DFT results

PBE0-D3(BJ)//ωB97X-D3(BJ) gives the reaction IrO(OH)(g) → Ir(OH)(g) + O(g) (remark: not checked against measurements; includes a large, rough spin-orbit shift) a BDE at 0 K of 5.66 eV.
PBE0-D3(BJ)//ωB97X-D3(BJ) predicts that the gas-phase dissociation MeOCH2CH2OMe → CH3OCH2CH2 + OCH3 (parent molecule: 1,2-dimethoxyethane) (remark: not checked against measurements) has a BDE at 0 K of 3.37 eV.
r2SCAN-D4//ωB97X-D3(BJ) gives the reaction RuOCl3(g) → RuOCl2(g) + Cl(g) (remark: not checked against measurements; a ground state's spin is unsure) a BDE at 0 K of 2.69 eV.
CCSD(T)//ωB97X-D3(BJ) predicts that the gas-phase dissociation In(SiH3)3 → In(SiH3)2 + SiH3 (remark: not checked against measurements) has a BDE at 0 K of 2.59 eV.
ωB97M-V//ωB97X-D3(BJ) predicts that the gas-phase dissociation c-C4HF7 → c-C4F7 + H (parent molecule: heptafluorocyclobutane) (remark: not checked against measurements) has a BDE at 0 K of 4.20 eV.
r2SCAN-D4//ωB97X-D3(BJ) gives the gas-phase dissociation SiHMe(OEt)2 → SiMe(OEt)2 + H (remark: not checked against measurements) a BDE at 0 K of 3.84 eV.
r2SCAN-D4//ωB97X-D3(BJ) gives the gas-phase dissociation In(MeCp) → In + MeCp (remark: not checked against measurements) a BDE at 0 K of 2.98 eV.
r2SCAN-D4//ωB97X-D3(BJ) predicts that the gas-phase dissociation SnMe3(NC4H8) → SnMe3 + NC4H8 (ligand: pyrrolidino) (remark: not checked against measurements) has a BDE at 0 K of 2.38 eV.